DFT results

According to r²SCAN, monoclinic Ca<sub>2</sub>LaTaO<sub>6</sub> in P2<sub>1</sub>/c has a formation energy per atom of -3.38 eV atom⁻¹.
At the GGA-PBEsol level, tetragonal YInGa<sub>2</sub>N<sub>4</sub> in I-4 (under biaxial strain of -3.6% in the (001) plane, other dimensions fixed) shows an ε(0) of 11.3.
At the GGA-PBEsol level, monoclinic Ag<sub>2</sub>Cu<sub>3</sub> in C2/m (fixed Pd<sub>2</sub>Cu<sub>3</sub> cell) shows a density of states within about 0.2 eV of the Fermi energy of 0.278 states/eV per atom, a Drude ħω_p (rms average over x, y and z) of 9.033 eV and a mean ρ<sub>0</sub> × λ over crystal directions of 7.299 10⁻¹⁶ Ω m².
At the GGA-PBEsol level, tetragonal LiNaO in P4/nmm shows an average volume per atom of 12.3 A^3/atom.
At the r²SCAN level, C40 vanadium disilicide in P6<sub>4</sub>22 shows a density of states within about 0.2 eV of the Fermi energy of 0.541 states/eV per atom.
At the BLYP level, trigonal Co<sub>2</sub>SiGe<sub>2</sub> in P-3m1 shows a density of states within about 0.2 eV of the Fermi energy of 0.602 states/eV per atom.
At the GGA-PBEsol level, rhombohedral PdSnF<sub>6</sub> in R-3m shows an electron effective mass m* of 0.55 mₑ.
According to HSE12s, orthorhombic Pt<sub>5</sub>Ga in Cmmm (remark: without LO-TO splitting) has a maximum zone-center phonon frequency (no LO-TO splitting) of 197 cm-1.
According to LDA, ScInSb2Te6 in R3m has a formation energy per atom of -0.43 eV atom⁻¹.
At the rVV10 level, trigonal TiPtS<sub>3</sub>Se in P3m1 shows a c<sub>13</sub> of 26.48 GPa, a c<sub>33</sub> of 58.99 GPa, a c<sub>44</sub> of 1.87 GPa, a largest on-site spin moment of 0.246 μ_B and a Poisson's ratio (Voigt–Reuss–Hill average) of 0.407.
According to GGA-PBEsol, tetragonal Sc<sub>3</sub>In<sub>2</sub>Al in P4/mmm has a density of states within about 0.4 eV of the Fermi energy of 0.841 states/eV per atom.
According to r²SCAN, triclinic CaZn<sub>3</sub>Bi<sub>2</sub>N<sub>6</sub> in P1 has a density of 6.925 g cm⁻³, an average nearest-neighbor distance of 2.064 angstrom, a lattice constant a of 5.559 angstrom, a cell parameter along the b axis of 6.032 angstrom, a c of 6.064 angstrom and a mean Zn–neighbor distance (4 nearest neighbors) of 2.053 angstrom.
According to r2SCAN+rVV10, tetragonal MgTi<sub>2</sub>Rh<sub>3</sub> in P4/mmm has an average volume per atom of 14.7 A^3/atom.
According to HISS, MnCo3Ga4 in P4/mmm has a density of states within about 0.2 eV of the Fermi energy of 0.311 states/eV per atom, a spin polarisation near the Fermi level of -31.75 % and a largest on-site spin moment of 4.371 μ_B.
At the PET-OMat-S (machine-learned potential) level, TaPd2 in Immm (-0.75% uniaxial strain along [001]) (remark: without LO-TO splitting) shows a maximum zone-center phonon frequency (no LO-TO splitting) of 201 cm-1.
At the HSE level, tetragonal B<sub>5</sub>N<sub>4</sub>As in I-4m2 shows a calculated minimum direct energy gap of 1.408 eV.